Calculated properties

Within r2SCAN meta-GGA, sulfur replacing chlorine in Sr2CuO2Cl2 (I4/mmm, No. 139) (1 out of 10) is found to have an energy of substitution of 2.40 eV.
Within optB86b-vdW, tin replacing palladium in L12 PdCu3 (Pm-3m, No. 221) (1 out of 8) (remark: doubtful: it includes the strain energy of another functional's geometry) is found to have an energy of substitution of 0.15 eV.
Within HSE06 hybrid DFT, scandium replacing titanium in TiNbGe (P4/nmm, No. 129) (1 out of 8) is found to have an energy of substitution of 0.83 eV.
Lead replacing tin (site 1 of 7) in ordered Sn0.4375Ge0.375Si0.1875 (Pm, No. 6) (1 out of 14) was studied in HSE06 hybrid DFT, where its energy of substitution equals 0.55 eV.
Within PET-OMat-S (machine-learned potential), lanthanum replacing strontium (site 1 of 2) in Sr2IrZn (R3m, No. 160) (1 out of 14) is found to have an energy of substitution of -0.49 eV.
Within DFT (PBEsol), selenium replacing phosphorus (4-fold site) in Na3Ca3AlP4 (P6_3mc, No. 186) (1 out of 16) is found to have an energy of substitution of -0.37 eV.
Within r2SCAN meta-GGA, lithium replacing magnesium in ordered Mg0.5Zn1.5SiO4 (Imm2, No. 44) (1 out of 4) is found to have an energy of substitution of 2.80 eV.
Within DFT-LDA, sulfur replacing arsenic (site 2 of 2) in ordered In0.4Al0.6As0.8Sb0.2 (I-4m2, No. 119) (1 out of 12) (remark: doubtful: it includes the strain energy of another functional's geometry) is found to have an energy of substitution of 0.01 eV.